CaMgPd [Pnma]
functional: DFT-r2SCAN
photon-energy span of the hyperbolic band: 0.00 eV
metric chroma (C*): 11
color coordinate L*: 87
CIE a*: -1
colour coordinate b*: 11
smallest principal value of ħω_p: 4.19 eV